formula & symmetry & system & method & calculated energy of the lowest optically active exciton (with E$_g$ from G0W0) [eV] \\
\hline
K2 N2 O5 & P1 & gap: G0W0 & the Bethe-Salpeter equation (on r2SCAN's bands, from G0W0's gap) & 5.92 \\